Calculated properties

- Fm-3m Pt(100) on Pnma CaZrO3(100), fit 4: r2SCAN+rVV10 minimum atom–atom distance between film and substrate 2.04 angstrom, interfacial dipole 1.48 eV